Calculated properties

CaGe2 (calcium digermanide) [P-3m1] was studied in HISS, where its density of electronic states g(E) within roughly 0.4 eV on either side of the Fermi level equals 0.153 states/eV per atom.

MgPd2As [Pnma] was studied in GGA-PBEsol, where its average volume per atom equals 16.3 A^3/atom.

Within HSE, Li replacing Nb (5-fold site) in tetragonal Nb4N3 (1 in every 20 substituted) is found to have a density of electronic states g(E) within roughly 0.4 eV on either side of the Fermi level of 0.329 states/eV per atom.

P replacing As in zinc-blende indium monoarsenide [F-43m] (1 in every 16 substituted) was studied in r²SCAN, where its lattice parameter along the a axis equals 6.094 Å, its average distance from the dopant site to its 4 nearest neighbors equals 2.576 Å and its ΔV_atom/V_atom equals -0.639 %.

The (101) face of Sr3Au2Sn [P4/mmm] (thickness t = 7.2 Å) was studied in GGA-PBEsol, where its density of electronic states g(E) within roughly 0.2 eV on either side of the Fermi level equals 0.441 states/eV per atom.

Te substituting for Sb in Rb2SnSb2 [C2/c] (1 in 12) was studied in GGA-PBEsol (remark: doubtful: the moment doesn't fit the electron count, so bands are partly filled on this k-mesh), where its cell spin magnetic moment equals 0.815 Bohr magnetons and its largest single-site spin moment (m_max) equals 0.067 Bohr magnetons.

Within GGA-PBEsol, Zr replacing Y (site 1 of 2) in Y3C [Immm] (1 in every 27 substituted) is found to have a density of electronic states g(E) within roughly 0.4 eV on either side of the Fermi level of 1.133 states/eV per atom.

Within r²SCAN+D3(BJ)-ATM, a neutral Zn-on-La antisite (site 1 of 2) in LaZnAl [Imm2] (24-atom cell, from the pure elements) is found to have a ΔE_f of 2.22 eV.

In2Al2AsSb3 [P1] was studied in optPBE-vdW (remark: doubtful: it includes the strain energy of another functional's geometry), where its E_form equals -0.18 eV per atom.

Zr replacing Sc in B2 ScRu [Pm-3m] (1 in every 16 substituted) was studied in GGA-PBEsol, where its ΔE_sub equals -0.59 eV.

Au replacing Ir in Ca2Ir2GaAl [C2/c] (1 in every 8 substituted) was studied in HSE, where its density of electronic states g(E) within roughly 0.4 eV on either side of the Fermi level equals 0.354 states/eV per atom.

Li4ZrTiO6 [C2] was studied in mBJ (remark: doubtful), where its harmonic mean of the directional hole effective masses equals 1.633 m0.

The (100) face of TiRh2Al [I4/mmm] (thickness t = 6.2 Å) was studied in DFT-LDA, where its density of electronic states g(E) within roughly 0.2 eV on either side of the Fermi level equals 0.949 states/eV per atom.

Within GGA-PBEsol, a neutral Y monovacancy (next to 3 Bi and 3 P) in Y3PBi2 [P-3m1] (24-atom supercell, elemental reference states) is found to have a ΔE_f of 4.57 eV.

Within PET-OMAD-S (machine-learned potential), Ag4SnSb [P4/mmm] (remark: without LO-TO splitting) is found to have a top zone-centre optical mode of 147 1/cm.

Within vdW-DF2, Ca2Cu2Ga [C2/c] (remark: doubtful: it includes the strain energy of another functional's geometry) is found to have an E_form of -0.36 eV per atom.

Within r²SCAN+D3(BJ)-ATM, K replacing Ti in columbite titanium(IV) oxide (1 in every 8 substituted) is found to have a ΔE_sub of 11.73 eV.

CdZn4S5 [Imm2] was studied in TM (remark: doubtful: it includes the strain energy of another functional's geometry), where its E_form equals -0.73 eV per atom.

The (100) face of BaSrAu4 [Immm] (thickness t = 4.7 Å) was studied in r²SCAN (remark: doubtful), where its E_vac − E_F equals 3.61 eV.

Within HISS+SOC, a (100) slab of CaPdNiP2 (thickness of about 8 Å, with substitution of the outermost Ca by La) is found to have a calculated E_g of 0.00 eV.

Within r²SCAN+D3(BJ), NbS2 (niobium(IV) sulfide) [R3m] is found to have an average volume per atom of 19.2 A^3/atom.

The (10-11) face of YBiO3 [R-3] (thickness t = 9.8 Å) was studied in HSE, where its surface energy equals 0.74 J/m2.

Neutral interstitial Pt in La6IrCoPt2 [R3] (30-atom supercell, elemental reference states) was studied in SevenNet-l3i5 (machine-learned potential), where its ΔE_f equals -2.15 eV.

A neutral As-on-Sb antisite defect (site 3 of 4) in InGa4AsSb4 [Cm] (30-atom supercell, elemental reference states) was studied in GGA-PBEsol, where its ΔE_f equals -0.26 eV.